{"formula": "AgCuHgSiS4", "sg": "Pc", "xc": "r2SCAN+rVV10", "bulk elastic modulus [GPa]": 73}